DFT results

r²SCAN+D3(BJ)+SOC run on platinum dinitride (PtN2) (Pa-3), +1.6% biaxial strain in the (001) plane, other dimensions held finished: strain energy per atom = 12.39 meV per atom, mean in-plane stress σ∥ (positive = tensile) = 12.79 GPa
optPBE-vdW run on Re3TaS4Te4 (Pm) (remark: doubtful: it includes the strain energy of another functional's geometry) finished: heat of formation = -0.32 eV atom⁻¹
LDA run on Fe2AgSbTe4 (Ama2) (remark: not the ground state) finished: magnetic moment = 0.82 Bohr magnetons per atom
HSE06+D3 run on C7H9N (Fdd2), at 0.5 GPa finished: calculated minimum direct band gap = 5.317 eV
WC run on IrRhSrGe2 (I-4m2) finished: density of states within about 0.2 eV of the Fermi energy = 0.277 states/eV per atom
HSE06 run on VNiCo4S8 (R3m), +3% biaxial strain in the (0001) plane, other dimensions held (remark: doubtful) finished: largest single-site spin moment (m_max) = 2.503 Bohr magnetons
mBEEF run on C2H6Cl2SSe (P21) (remark: doubtful: it includes the strain energy of another functional's geometry) finished: heat of formation = -0.27 eV atom⁻¹
PBEsol run on AuPTe (Cm), +2.4% uniaxial strain along [010], other dimensions held (remark: doubtful) finished: average electron speed at the Fermi level = 6.445 10⁵ m/s